First-principles data

compound; case; method; remark; peak binding force on the escaping fragment [eV/Å]; rise of the departing fragment at the maximum attractive force [Å]
fluorinated anatase TiO2(001), with 4.7 terminal F per nm²; recoil ejection of TiF from the surface, 15.42 eV recoil of TiF as a whole along the outward surface normal, 4 Ti-O bonds to the surface, Ti 1.45 Å below the highest atom, 1.28 nm² cell, 0 K, single trajectory, departing fragment = kicked atoms plus any ligands still attached, minus any atoms that broke away; r2SCAN molecular dynamics; -; 6.92; 1.68
rearranged form of amorphous Al2O3 with OH, then modified (OH replaced by F: 5.4 per nm²); recoil ejection of AlF from the surface, kick along the outward normal to the group AlF as a whole, which has 2 Al-O and 2 Al-F bonds to the surface and whose Al lies 1.39 Å below the highest atom, 1.11 nm² cell at 0 K, one trajectory after a recoil of 12.31 eV, the departing fragment being the kicked atoms with any ligands that hung on them, less any that have broken away; r2SCAN molecular dynamics; a learned potential made the glass; 5.72; 1.76